Simulation summary

[ωB97X-D3(BJ)] gaseous CH2Br2⁻, doublet, in loosely held pieces, anion of: dibromomethane: lowest Hirshfeld spin population on one Br atom = 0.00, highest Hirshfeld spin population on one Br atom = 0.16
[ωB97X-D3(BJ)] gaseous RuOBr4⁻, doublet, anion of: tetrabromooxoruthenium: lowest Hirshfeld spin population on one Br atom = -0.02, highest Hirshfeld spin population on one Br atom = 0.04